First-principles data

## SiBr4 adsorbate on the clean (110) surface of molybdenum, coverage 0.89 per nm², reacted: split into SiBr (on Mo) and 3 × Br (on Mo), 3 Br-Si bonds opened
vdW-DF2 results
min. d(Si–Mo), adsorbate Si to surface Mo: 2.50 Å

## SiHF2 surface species on a Mo3Si(110) slab with silicon termination
rev-vdW-DF2 results
minimum bond length from adsorbed-species silicon to surface molybdenum: 2.50 Å
shortest adsorbate-surface Si-Si bond length: 2.77 Å
minimum bond length from adsorbed-species hydrogen to surface molybdenum: 1.83 Å
F-Si bond length of the adsorbed species: 1.62 Å
Si-H bond length of the adsorbed species: 1.71 Å